Computed values

r²SCAN+rVV10 predicts that vacancy-compensated In-doped Pca2₁ HfO₂, In on 12.5% of cation sites and vacancies on 3.12% of O sites (0 GPa, one Hf₂₈In₄O₆₂ quasirandom supercell, spatially uniform +P to −P switching, tetragonal pathway) (remark: not checked against measurements; the tetragonal structure is no minimum here, so the path may pass by others) has a switching barrier of 65.2 meV per formula unit, an energy of the reversed state relative to the start, with the dopants left in place of 33.5 meV per formula unit and a spontaneous polarization (half the charge switched along c) of 42.8 μC/cm².